Computed values

| compound | symmetry | system | theory | remark | result |
|---|---|---|---|---|---|
| ordered Cs0.5K0.5MgSb0.25As0.75 | #107 | -0.75% biaxial strain in the (001) plane | HSE06 | - | volume 30.9 Å³ per atom |
| CaLaAlSi | #38 | - | PBEsol | - | volume 25.9 Å³ per atom |
| Y2PSb | P4/mmm | - | LDA | - | lowest optical phonon at the zone centre (negative if imaginary) 81.43 cm⁻¹ |
| AgAuTe2 | #12 | - | HISS | doubtful: it relaxed to a cell whose proportions differ from the given one's by over 8% | volume 28.6 Å³ per atom |
| Ca3MgC6 | #6 | - | PBEsol | - | bulk modulus 70 GPa |
| VWB2 | Amm2 | at 10 GPa | PBEsol+DMFT | - | largest lasting moment of a d shell in the paramagnet 0.123 μB; largest instantaneous moment of a d shell 1.745 μB; mass enhancement of the quasiparticles 1.112 |
| FePt2Ni | #123 | -1.5% uniaxial strain along [001] | r²SCAN | - | lowest optical phonon at the zone centre (negative if imaginary) 105.5 cm⁻¹ |
| Ru2PtNi | #65 | +2.4% biaxial strain in the (100) plane | HSE03 | - | volume 13.5 Å³ per atom |
| ordered Ga0.5Al0.5BN2 | #160 | +2% biaxial strain in the (0001) plane | PBEsol | - | volume 8.6 Å³ per atom |
| Mg2ScAl3O8 | Cm | - | PBEsol | - | elastic Debye temperature 617.9 K |
| BeCdZn2Te4 | #8 | - | HSE06 | - | mean distance from Be to its 4 nearest neighbours 2.509 Å; mean distance from Cd to its 4 nearest neighbours 2.787 Å |
| BaIn2 | #191 | - | PBEsol | - | volume 34.5 Å³ per atom |